Calculated properties

O_i in AlGa2Ti4Ge5 (I-4m2, No. 119) was studied in GGA-PBEsol, where its Eb of one added O atom equals 2.28 eV, its partial atomic volume of a single added O atom equals 10.1 Å³ and its change in total magnetization of the cell upon insertion of one O atom equals 0.00 Bohr magnetons.
Within r²SCAN, O_i in SnCa2O4 (Pbam, No. 55) is found to have an Eb of one added O atom of -0.72 eV, a partial atomic volume of a single added O atom of 8.5 Å³ and a change in total magnetization of the cell upon insertion of one O atom of 0.00 Bohr magnetons.
Within r²SCAN, interstitial O in NbP (I41md) is found to have an Eb of one added O atom of 1.49 eV, a partial atomic volume of a single added O atom of 9.3 Å³ and a change in total magnetization of the cell upon insertion of one O atom of 0.00 Bohr magnetons.
Within r²SCAN, O_i in Hf3Ge (P42/n, No. 86) is found to have an Eb of one added O atom of 4.87 eV, a partial atomic volume of a single added O atom of 4.8 Å³ and a change in total magnetization of the cell upon insertion of one O atom of 0.00 Bohr magnetons.
Within r²SCAN, interstitial O in Ti3ZnN (Cmcm) is found to have an Eb of one added O atom of 4.10 eV, a partial atomic volume of a single added O atom of 6.5 Å³ and a change in total magnetization of the cell upon insertion of one O atom of 0.00 Bohr magnetons.
O_i in D03-ordered CoFe3 was studied in r²SCAN (remark: with a doubt in its output), where its Eb of one added O atom equals 0.54 eV.
O_i in Mo6Fe6LaSr11O36 (P1, No. 1) was studied in r²SCAN+U, where its Eb of one added O atom equals -1.10 eV, its partial atomic volume of a single added O atom equals 10.3 Å³, its change in total magnetization of the cell upon insertion of one O atom equals 0.00 Bohr magnetons and its magnitude of the volume change on inserting one O atom equals 10.34 Å³.
O_i in Hf2GeN (P63/mmc, No. 194) was studied in r²SCAN, where its Eb of one added O atom equals 2.65 eV, its partial atomic volume of a single added O atom equals 6.5 Å³ and its change in total magnetization of the cell upon insertion of one O atom equals 0.00 Bohr magnetons.